Simulation summary

[r²SCAN+rVV10] N monomer on Cu(110): distance to the nearest Cu atom (at the easiest hop's saddle) = 1.87 Å, height above the clean surface's outermost atom (at the easiest hop's saddle) = 0.44 Å, Bader charge (at the easiest hop's saddle) = -1.08 e, magnitude of its Hirshfeld spin moment (at the easiest hop's saddle) = 0.00 μB